Simulation summary

With RPBE at r2SCAN's lattice, we obtain for the oxygen–nitrogen complex (O_i–N_Si) in diamond cubic Si (charge -1, C1 symmetry, local vibrational mode: the 2nd highest of 4) an ω_harm (64-site cell, 1 k-point) of 747 cm-1. Calculations on the oxygen–carbon complex (O_i–C_i) in 4H-SiC (4H polytype, charge +2, Cs symmetry, local vibrational mode: the 2nd highest of 6 found about its light atoms) with r²SCAN (remark: further local modes may be missing) yield a vibrational frequency in the harmonic approximation of 1103 cm-1, a vibrational frequency in the harmonic approximation with the defect's C labelled as ¹³C rather than ¹²C of 1085 cm-1, a ¹⁸O-labelled mode wavenumber in the harmonic approximation (label replacing the ¹⁶O of the defect) of 1101 cm-1 and a wavenumber ν̃ in the harmonic approximation (C-13 replacing one C-12 atom 1.43 Å away from the defect's C) of 1086 cm-1.